compound	space group	system	method	remark	result
Te8Ti3V	R-3m, no. 166	ultrathin sheet, 2 layers	r2SCAN	-	density of electronic states g(E) within roughly 0.2 eV on either side of the Fermi level 0.513 states/eV per atom; near-EF spin polarization 54.17 %; maximum spin magnetic moment on a single atom 1.843 Bohr magnetons
ordered Cu2ZnSnTe0.5S2.5Se	P1, no. 1	close pair	r2SCAN	-	pair interaction energy E_int (negative values indicate attraction) 0.057 eV
In2MnZr2S6	C2/m	(010) surface, 16.3 Å film	PBEsol+DMFT	not the ground state	computed band-gap energy 0.92 eV
InTeS	Cmcm	Sb substituting for Te, 1 in 12	HSE06	-	substitution energy E_sub 0.27 eV